DFT results

VSe2 (R3m), 2D sheet, 2 layers thick | HISS | calculated band gap 0.97 eV
Y2Ag2MgGa2 (C2/m) | WC | density of states within about 0.4 eV of the Fermi energy 0.581 states/eV per atom
α-Ta2C (P-3m1), rhenium incorporated on the tantalum sublattice (Re_Ta), 1 out of 18 | HSE06 | density of states within about 0.4 eV of the Fermi energy 0.245 states/eV per atom
NaRaIrH6 (F-43m), (110) face, 8.4 Å thin film | HSE06 | slab thickness d between the centres of the outermost atoms 7.740 Å | shortest interatomic distance d_min 1.657 Å